O-site vacancy in amorphous quaternary In–Ga–Zn–O, In:Ga:Zn = 2:1:3, average over 4 sites, each O site surrounded by 2 In + 2 Zn by HSE (remark: a learned potential made the glass; not checked against measurements; the RPA puts such levels lower in energy; leaves out sites that trap nothing; some of its traps are shallow in r2SCAN, and may ionise in a larger cell) -> transition level below conduction band (+2/0) 0.02 eV, transition level below conduction band (+2/0, after any downhill hop at each charge) -0.46 eV, transition level below conduction band (+2/0, with both charges kept at one site) 0.14 eV
surface reaction CH$_3$NC(CH$_3$)NC* + O* ⟶ CH$_2$NC(CH$_3$)NC* + OH* on the Ir(111) slab by rev-vdW-DF2 (remark: this method missed its lab check) -> activation barrier from the separately adsorbed reactants 1.18 eV
AlSb, phosphorus dopant on an antimony site, uncharged defects at 1E20/cm3, 300 K, relaxation-time approx. by PBEsol (partly with r2SCAN force constants) + T-matrix and Boltzmann transport (remark: the same calculation in r2SCAN missed its lab check) -> phonon frequency (below which 50% of the heat is carried) 1.1 THz, phonon mean free path (below which 50% of the heat is carried) 640 nm
an isolated pair of neutral Co and La atoms, lowest electronic state found, spin-unrestricted by scalar-relativistic MP2 (remark: unlike r2SCAN's) -> net number of unpaired spins (0.6 Å apart) 2
O-precovered Ru(0001) (0.25 ML, hcp sites, 2×2), N atom (bonded to N) of intact adsorbed N2, coverage 0.99 × 10¹⁴ cm⁻² by RPBE ΔSCF on r2SCAN+rVV10 geometries (remark: not checked against measurements) -> core-level N 1s binding-energy shift (relative to N bonded to N in gaseous N2, after adding the adsorbate-free surface's work function) -5.98 eV
Si-O bond breaking by acid hydrolysis (H$_3$O⁺, aqueous) in the Si(OH)$_2$F-OSiH$_3$ cluster model of SiO$_2$, 1 further explicit water, etchant at 1 mol/L, associative path by ωB97M-V/SMD//B3LYP-D4 (remark: this method missed its lab check; with so few waters the separated reactants lie too high, so the etchant seems too reactive) -> electronic energy of the reactant complex relative to the separated reactants -28.6 kJ/mol, electronic energy of the first transition state relative to the separated reactants (Si-O forms and H transfer) 15.8 kJ/mol, electronic energy of the intermediate relative to the separated reactants (adduct) 14.0 kJ/mol, electronic energy of the product complex relative to the separated reactants -5.9 kJ/mol
the reaction SiF2I* → SiFI* + F* on Ni/Si-terminated NiSi(010) (axes b < a < c) by optB88-vdW//rev-vdW-DF2 (remark: the same calculation in rev-vdW-DF2 missed its lab check) -> activation barrier from the adsorbed reactant 0.46 eV
reaction Me-amd* → CH3CNCH3* + CH3N* on Al-terminated RuAl(100), Me-amd: N,N'-dimethylacetamidinate by harmonic transition-state theory on optB88-vdW//rev-vdW-DF2 (remark: the same calculation in rev-vdW-DF2 missed its lab check on barriers) -> log10 of the forward rate constant in s⁻¹ (200 °C) 1.7, log10 of the forward rate constant in s⁻¹ (300 °C) 3.6, log10 of the forward rate constant in s⁻¹ (400 °C) 4.9, log10 of the backward rate constant in s⁻¹ (300 °C, per site at unit coverages) 8.1
two-atom system of uncharged Mg and Rb in free space, lowest-energy electronic state found by scalar-relativistic r2SCAN -> highest occupied orbital energy (1.1 Å apart) -2.58 eV, highest occupied orbital energy (1.2 Å apart) -2.42 eV, highest occupied orbital energy (1.3 Å apart) -2.35 eV, highest occupied orbital energy (1.4 Å apart) -2.33 eV, highest occupied orbital energy (1.5 Å apart) -2.35 eV, highest occupied orbital energy (1.6 Å apart) -2.37 eV
amorphous SiO2 with 1.4 free OH per nm², etch step (*O)3SiF + HF(g) + HF(g) → (*O)2SiF2 + *OH + HF(g) (HF breaking the Si-O back bond, with a second HF as the proton's relay), at the Si that starts bonded to F at 1.58, O at 1.62, O at 1.64 and O at 1.66 Å, whose 1.66 Å bond breaks, 1.45 nm² cell by HSE06-D3(BJ)//r2SCAN+rVV10 (remark: one patch of a glass that a learned potential made; one site of one small amorphous model; the surface is metastable, as it has a lower form) -> calculated gap of the thin slab with its surface states (before the step) 6.88 eV, highest occupied level of the slab (before the step, relative to vacuum) -9.00 eV, lowest unoccupied level of the slab (before the step, relative to vacuum) -2.13 eV, calculated gap of the thin slab with its surface states (at the transition state) 6.87 eV, calculated gap of the thin slab with its surface states (after the step, with any gaseous product gone) 7.12 eV, highest occupied level of the slab (after the step, with any gaseous product gone, relative to vacuum) -9.23 eV
a-Si$_2$N$_2$O with mixed termination (1.7 NH$_2$ + 3.4 OH + 3.4 NH per nm²), reaction O-H* + MoO2Cl2 → O-MoO2Cl* + HCl at a full inhibitor layer of (dimethylamino)trimethylsilane (bound by SiMe3(NMe2) + H* → SiC3H9* + C2H7N; 2.5 per nm²), less one molecule per cell,, 1.18 nm² surface unit cell, gas-phase pressure of 10 Pa by transition-state theory on r2SCAN+rVV10 (remark: not checked against measurements; its edge-sharing tetrahedra may be unusually reactive; one patch of a glass that a learned potential made; the slab has a lower form; with estimated vibrations) -> log10 of the net rate per site in s⁻¹, ignoring competing reactions (250 °C) 4.0, log10 of the net rate per site in s⁻¹, ignoring competing reactions (400 °C) 3.0, log10 of the net rate per site in s⁻¹, ignoring competing reactions (550 °C) 2.2
cubic Co (space group Fm$\bar{3}$m, No. 225) by GGA-PBEsol (remark: not checked against measurements) -> bulk ballistic conductance per area at 300 K (along [001]) 1.74 ×10¹⁵ S/m²
amorphous Al2O3 with 7.2 OH per nm², reaction O-H* + Mo(PhEt)2 → O-Mo(PhEt)(PhEt·H)* (Mo(PhEt)2 = bis(ethylbenzene)molybdenum) at a full inhibitor layer of bis(dimethylamino)dimethylsilane (bound by SiMe2(NMe2)2 + H* → SiC4H12N* + C2H7N; 1.8 per nm²), less one molecule per cell,, 1.11 nm² cell, gas at 10 Pa by transition-state theory on optB88-vdW//r2SCAN+rVV10 (remark: not checked against measurements; an unconfirmed saddle; one patch of a glass that a learned potential made; the slab has a lower form; with estimated vibrations) -> log10 of the reverse rate constant in s⁻¹ (250 °C) 9.5
AlAs, niobium dopant on an aluminum site by HSE (remark: less sure for a partly filled d or f shell) -> transition level above valence band (+1/0) 0.69 eV, transition level below conduction band (+1/0) 1.40 eV
Si, substitutional iridium atom, q = +1, no scattering by free electrons or holes by HSE06 (partly with r2SCAN force constants) + T-matrix and Boltzmann transport (remark: the same calculation in r2SCAN missed its lab check on dopants that give free carriers; from a small supercell, whose images affect the defect strongly) -> threshold defect concentration (lowering the lattice thermal conductivity at 300 K by 10%) 1.5e+18 cm⁻³, threshold defect concentration (lowering the lattice thermal conductivity at 300 K by 50%) 4.1e+19 cm⁻³
SiO$_2$/4H-SiC (polar faces, model 2), model's 78 Si atoms bonded to four C in the 4H-SiC in a stack by PBEsol on HSE06 geometries (remark: atoms' shifts narrowly missed their lab check; one small model of the interface; the frozen core made Si's shifts 12% too large in test molecules) -> mean initial-state Si 2p binding-energy shift (relative to the mean line inside the 4H-SiC) -0.01 eV, lowest initial-state Si 2p binding-energy shift (relative to the mean line inside the 4H-SiC) -0.85 eV, highest initial-state Si 2p binding-energy shift (relative to the mean line inside the 4H-SiC) 0.23 eV